First-principles data

BiGa2Al3As6 (P3m1) was studied in PET-OMat-S (machine-learned potential), where its minimum optical phonon frequency ω_min at the Γ point (imaginary modes negative) equals 11.15 cm⁻¹.